Computed values

At the PBE0-D3(BJ)//ωB97X-D3(BJ) level, the O⁻ + IrI⁺ ion-pair channel of gas-phase IrOI under electron impact (remark: not checked against measurements; a ground state's spin is unsure) shows a reaction threshold energy from thermochemistry at 0 K of 11.92 eV.
According to B2GP-PLYP-D3(BJ)//ωB97X-D3(BJ), the gas-phase DEA reaction SnH3(NH2) + e⁻ → SnH2(NH2) + H⁻ (remark: not checked against measurements) has a reaction threshold energy from thermochemistry at 0 K of 2.49 eV.
At the r2SCAN-D4//ωB97X-D3(BJ) level, the gas-phase EI fragmentation SO2Br + e⁻ → [SO2]⁺ + Br + 2e⁻ (remark: not checked against measurements) shows a reaction threshold energy from thermochemistry at 0 K of 12.48 eV.
At the PBE0-D3(BJ)//ωB97X-D3(BJ) level, the gas-phase dissociative electron attachment e⁻ + Zn(OSiH3) → Zn + SiH3O⁻ (remark: not checked against measurements) shows a reaction threshold energy from thermochemistry at 0 K of -1.06 eV.
At the B2GP-PLYP-D3(BJ)//ωB97X-D3(BJ) level, the gas-phase DEA reaction WO2(NH2)2 + e⁻ → WO(NH2)2 + O⁻ (remark: not checked against measurements) shows a reaction threshold energy from thermochemistry at 0 K of 5.95 eV.
According to ωB97M-V//ωB97X-D3(BJ), electron-impact ion-pair formation from gas-phase TeO2Br2 giving rearranged TeO2Br⁺ and Br⁻ (remark: not checked against measurements) has a reaction threshold energy from thermochemistry at 0 K of 7.73 eV.
According to B2GP-PLYP-D3(BJ)//ωB97X-D3(BJ), the gas-phase dissociative ionization e⁻ + SnMe3(O2CH) → SnMe3⁺ + O2CH + 2 e⁻ (remark: not checked against measurements) has a reaction threshold energy from thermochemistry at 0 K of 10.72 eV.
At the ωB97M-V//ωB97X-D3(BJ) level, the gas-phase dissociative electron attachment e⁻ + CH2CHO → CHCHO + H⁻ (parent molecule: vinoxy radical) (remark: not checked against measurements; a species has a lower, rearranged form) shows a reaction threshold energy from thermochemistry at 0 K of 3.94 eV.
According to CCSD(T)//ωB97X-D3(BJ), the gas-phase dissociative ionization e⁻ + SbH2(iPr) → SbH2 + iPr⁺ + 2 e⁻ (remark: not checked against measurements) has a reaction threshold energy from thermochemistry at 0 K of 9.54 eV.
According to PBE0-D3(BJ)//ωB97X-D3(BJ), the gas-phase ion-pair formation e⁻ + SnMe2(OH) → SnMe2⁺ + OH⁻ + e⁻ (remark: not checked against measurements) has a reaction threshold energy from thermochemistry at 0 K of 8.79 eV.
According to r2SCAN-D4//ωB97X-D3(BJ), the gas-phase dissociative ionization e⁻ + ReMe4 → ReMe3 + CH3⁺ + 2 e⁻ (remark: not checked against measurements) has a reaction threshold energy from thermochemistry at 0 K of 12.72 eV.
According to PBE0-D3(BJ)//ωB97X-D3(BJ), the H⁻ + Sn(NH2)3⁺ ion-pair channel of gas-phase SnH(NH2)3 under electron impact (remark: not checked against measurements; a structure keeps a stray imaginary mode) has a reaction threshold energy from thermochemistry at 0 K of 8.84 eV.